Relaxed structures from a DFT study of Ru substituting for Ni at the (101) twin boundary in MnP-type NiSi

They can include metastable forms and reference structures, such as a clean host or a free molecule. Learned potentials proposed many of the starting structures, and made any amorphous part.

A bicrystal and its third vector (Ni111RuSi112), relaxed in r2SCAN:
224
Lattice="6.6893 7.5588 0.0051 -6.6893 7.5588 -0.0028 0.0158 0.0041 26.682" pbc="T T T"
Si -4.181 5.13 0.204
Si 2.508 5.133 0.209
Si -0.838 4.465 0.294
Ni -2.245 6.387 0.342
Ni 0.569 6.387 0.345
Ni 4.444 6.389 0.343
Si -0.837 12.027 0.297
Ni 0.572 13.947 0.344
Ni -2.636 4.142 1.696
Ni 0.962 4.141 1.697
Ni -2.635 11.701 1.698
Ni 0.962 11.7 1.7
Si 0.841 1.824 1.823
Ni -4.181 7.779 1.778
Ni 2.507 7.778 1.776
Si -2.515 9.384 1.823
Si 0.84 9.383 1.824
Si 4.175 9.382 1.82
Ni -0.837 7.82 1.907
Ni 5.853 7.819 1.905
Si -2.506 6.308 2.583
Si 0.831 6.307 2.583
Si 4.184 6.308 2.584
Si 0.832 13.866 2.584
Si -0.836 4.372 3.19
Si -0.836 11.932 3.194
Si 2.507 4.406 3.311
Si 2.506 11.966 3.315
Si -4.181 8.865 3.832
Si 2.506 8.865 3.829
Si -0.835 1.306 3.876
Si -0.838 8.864 3.886
Ni -2.504 2.87 4.016
Ni 0.83 2.871 4.022
Ni -2.504 10.428 4.028
Ni 0.829 10.429 4.027
Ni -4.186 6.613 4.131
Ni -0.833 6.576 4.135
Ni 2.504 6.612 4.129
Ni -0.833 14.137 4.135
Ni 4.178 8.215 5.443
Ni -0.835 4.37 5.498
Ni 2.502 4.361 5.534
Ni -5.85 8.216 5.455
Ni -2.514 8.214 5.459
Ni 0.84 8.218 5.46
Ni -0.835 11.928 5.5
Ni 2.509 11.929 5.541
Si 4.179 5.944 5.667
Si -2.506 5.951 5.677
Si 0.835 5.958 5.694
Si 0.833 13.517 5.701
Si -2.505 2.858 6.283
Si 0.832 2.859 6.296
Si -2.507 10.418 6.295
Si 0.831 10.426 6.299
Si -4.19 8.49 7.037
Si -0.829 8.489 7.031
Si 2.51 8.506 7.021
Si 5.854 8.485 7.02
Si -4.179 5.407 7.643
Si -0.829 5.399 7.636
Si 2.503 5.388 7.634
Si -0.837 12.957 7.64
Ni -5.853 6.978 7.831
Ni -2.505 6.989 7.785
Ni 0.847 6.985 7.827
Ni 4.164 6.979 7.753
Ni -0.844 3.14 7.861
Ni 2.508 3.128 7.869
Ni -0.843 10.691 7.864
Ni 2.519 10.706 7.865
Ni -2.505 4.762 9.194
Ni 0.846 4.783 9.193
Ni -2.517 12.265 9.172
Ni 0.838 12.337 9.19
Ni -4.198 8.477 9.309
Ni -0.802 8.489 9.305
Ni 2.505 8.494 9.286
Ni 5.836 8.52 9.265
Si 0.833 2.497 9.447
Si 0.85 10.062 9.444
Si -2.508 10.025 9.499
Si 4.172 10.074 9.498
Si 4.156 6.915 9.959
Si -2.492 6.963 10.016
Si -5.864 6.996 10.155
Si 0.866 6.989 10.15
Si -4.189 5.071 10.748
Si -0.816 5.056 10.748
Si -0.839 12.594 10.741
Si 2.519 5.047 10.754
Ni 0.859 3.546 11.427
Ni 0.85 11.096 11.425
Si -0.837 2.028 11.524
Ni -2.508 3.61 11.548
Si -4.176 9.52 11.52
Si -0.825 9.533 11.517
Si 2.542 9.533 11.51
Ni -2.506 11.119 11.547
Ni -4.014 7.218 11.647
Ni -0.945 7.218 11.632
Ni 2.679 7.217 11.639
Ru 5.673 7.246 11.667
Ni -0.543 4.973 12.995
Ni 2.243 4.96 13.006
Si 0.868 6.904 13.026
Ni -0.56 12.474 13.018
Ni 2.272 12.532 12.999
Si -2.482 6.235 13.136
Si -5.822 6.894 13.058
Si 4.178 6.154 13.189
Si -2.474 10.014 13.546
Si 4.215 10.03 13.541
Si 0.867 3.113 13.648
Si 0.864 10.671 13.64
Ni -4.403 8.748 13.7
Ni -0.544 8.743 13.687
Ni 2.269 8.762 13.686
Ni -0.538 1.253 13.753
Ni 2.665 10.994 15.048
Ni -0.928 3.442 15.066
Ni 2.667 3.434 15.055
Ni 4.214 7.348 15.148
Ni -2.477 7.351 15.133
Ni -0.933 10.984 15.053
Si -4.149 5.751 15.165
Si -0.813 5.751 15.167
Si 2.537 5.751 15.177
Ni 0.865 7.313 15.249
Si -0.802 13.301 15.174
Ni -5.825 7.315 15.269
Si -4.152 8.824 15.936
Si -0.803 8.823 15.93
Si 2.535 8.825 15.929
Si -0.802 1.272 15.965
Si 0.868 10.76 16.546
Si 0.875 3.203 16.556
Si -2.486 3.171 16.667
Si -2.476 10.727 16.667
Si -2.479 6.266 17.181
Si 0.866 6.273 17.234
Si 4.214 6.269 17.193
Si 0.87 13.83 17.248
Ni -0.797 4.702 17.374
Ni 2.535 4.71 17.382
Ni -0.797 12.265 17.382
Ni 2.53 12.263 17.386
Ni 0.873 0.998 17.504
Ni -2.474 8.52 17.486
Ni 4.204 8.522 17.494
Ni 0.866 8.557 17.488
Ni -4.141 6.92 18.81
Ni -0.81 6.916 18.807
Ni 2.541 6.921 18.812
Ni 5.879 6.919 18.816
Ni -2.479 3.21 18.896
Ni 0.87 3.207 18.862
Ni -2.476 10.769 18.895
Ni 0.865 10.766 18.856
Si -0.804 1.621 19.045
Si -4.145 9.185 19.038
Si -0.803 9.177 19.043
Si 2.535 9.186 19.036
Si -4.154 4.718 19.647
Si -0.802 4.71 19.647
Si 2.537 4.719 19.65
Si -0.802 12.273 19.653
Si -5.825 6.65 20.379
Si -2.471 6.64 20.382
Si 0.862 6.647 20.384
Si 4.213 6.643 20.386
Si 0.867 2.18 20.992
Si -2.476 9.735 21
Si 0.864 9.742 20.989
Si 4.212 9.734 21.004
Ni -4.147 8.15 21.139
Ni 2.538 8.151 21.139
Ni -2.482 4.44 21.222
Ni 0.872 4.442 21.224
Ni -0.805 8.153 21.178
Ni 5.884 8.153 21.183
Ni -2.482 12 21.224
Ni 0.871 12.003 21.225
Ni -0.803 2.803 22.539
Ni -4.151 10.398 22.547
Ni -0.805 10.363 22.541
Ni 2.536 10.399 22.548
Ni -2.472 6.653 22.65
Ni -5.827 6.655 22.651
Ni 0.861 6.654 22.655
Ni 4.216 6.655 22.655
Si -4.15 5.091 22.847
Si -0.805 5.09 22.791
Si -0.806 12.65 22.794
Si 2.539 5.091 22.851
Si -4.149 8.192 23.365
Si 2.537 8.192 23.366
Si -0.806 8.157 23.485
Si 5.884 8.157 23.489
Si 0.864 2.533 24.098
Si -2.474 10.094 24.097
Si 0.863 10.092 24.099
Si 4.214 10.094 24.096
Ni -0.804 4.047 24.768
Ni -0.804 11.607 24.772
Ni 2.538 4.006 24.905
Si -2.483 5.609 24.856
Si 0.872 5.611 24.859
Si 4.205 5.61 24.859
Ni 2.538 11.563 24.905
Si 0.873 13.17 24.86
Ni -5.694 7.927 24.98
Ni -2.606 7.927 24.98
Ni 0.995 7.927 24.983
Ni 4.082 7.928 24.981
Ni -2.213 2.618 26.331
Ni 0.602 2.615 26.338
Ni -2.212 10.175 26.337
Ni 0.601 10.175 26.339
Si -0.806 8.253 26.38
Si 5.883 8.253 26.38
Si -4.149 8.919 26.473
Si 2.539 8.922 26.473

A bicrystal and its third vector (Ni55RuSi56), relaxed in r2SCAN:
112
Lattice="6.6893 0 0.0076 0 7.5588 0.003 0.0303 0.0104 26.7227" pbc="T T T"
Si 2.505 5.131 0.21
Si 5.848 4.462 0.298
Ni 0.566 6.382 0.343
Ni 4.442 6.383 0.344
Ni 0.958 4.137 1.696
Ni 4.051 4.137 1.701
Ni 2.504 0.215 1.774
Si 0.837 1.819 1.823
Si 4.171 1.819 1.821
Ni 5.848 0.256 1.906
Si 0.828 6.302 2.581
Si 4.18 6.303 2.585
Si 5.85 4.368 3.197
Si 2.502 4.402 3.31
Si 2.504 1.3 3.831
Si 5.849 1.3 3.883
Ni 0.826 2.865 4.022
Ni 4.182 2.865 4.025
Ni 2.499 6.607 4.132
Ni 5.854 6.571 4.139
Ni 0.835 0.654 5.458
Ni 4.174 0.651 5.45
Ni 2.499 4.36 5.533
Ni 5.854 4.367 5.505
Si 4.178 5.94 5.672
Si 0.83 5.955 5.702
Si 0.827 2.858 6.298
Si 4.18 2.854 6.291
Si 2.501 0.938 7.031
Si 5.855 0.923 7.028
Si 2.503 5.39 7.636
Si 5.856 5.396 7.653
Ni 0.844 6.976 7.837
Ni 4.167 6.977 7.764
Ni 2.512 3.134 7.864
Ni 5.84 3.133 7.868
Ni 4.17 4.727 9.182
Ni 0.848 4.782 9.197
Ni 2.492 0.925 9.3
Ni 5.863 0.964 9.277
Si 0.846 2.509 9.453
Si 4.169 2.491 9.509
Si 4.17 6.93 9.975
Si 0.855 7 10.177
Si 5.864 5.044 10.757
Si 2.512 5.074 10.768
Ni 0.873 3.549 11.439
Si 2.539 1.962 11.532
Si 5.868 2.033 11.551
Ni 4.178 3.595 11.559
Ni 2.711 7.22 11.668
Ru 5.696 7.252 11.681
Ni 6.149 4.922 13.043
Ni 2.27 4.967 13.027
Si 0.896 6.91 13.073
Si 4.201 6.169 13.212
Si 4.246 2.483 13.562
Ni 2.308 1.208 13.724
Si 0.889 3.119 13.668
Ni 6.174 1.251 13.783
Ni 2.691 3.44 15.082
Ni 5.787 3.439 15.106
Si 5.911 5.749 15.201
Si 2.557 5.755 15.201
Ni 4.237 7.349 15.183
Ni 0.89 7.32 15.297
Si 2.563 1.271 15.963
Si 5.912 1.273 15.996
Si 0.901 3.205 16.587
Si 4.231 3.175 16.705
Si 4.238 6.272 17.224
Si 0.895 6.279 17.276
Ni 2.558 4.714 17.42
Ni 5.92 4.709 17.417
Ni 0.899 1.003 17.534
Ni 4.231 0.967 17.529
Ni 5.905 6.922 18.85
Ni 0.893 3.211 18.896
Ni 4.238 3.215 18.936
Ni 2.571 6.925 18.852
Si 2.566 1.632 19.078
Si 5.911 1.624 19.084
Si 2.562 4.723 19.686
Si 5.914 4.716 19.689
Si 4.242 6.648 20.424
Si 0.888 6.654 20.421
Si 0.891 2.187 21.028
Si 4.239 2.181 21.041
Ni 2.565 0.597 21.179
Ni 5.91 0.6 21.221
Ni 0.898 4.449 21.262
Ni 4.233 4.447 21.264
Ni 2.563 2.846 22.588
Ni 5.91 2.808 22.583
Ni 0.887 6.66 22.693
Ni 4.242 6.658 22.692
Si 5.91 5.096 22.835
Si 2.564 5.096 22.892
Si 2.564 0.64 23.406
Si 5.909 0.604 23.528
Si 0.889 2.539 24.137
Si 4.24 2.541 24.138
Ni 5.911 4.055 24.812
Ni 2.563 4.011 24.948
Si 0.898 5.618 24.899
Si 4.232 5.616 24.9
Ni 1.021 0.374 25.022
Ni 4.107 0.374 25.021
Si 5.908 0.702 26.42
Ni 0.625 2.624 26.377
Ni 4.504 2.626 26.378
Si 2.565 1.376 26.512
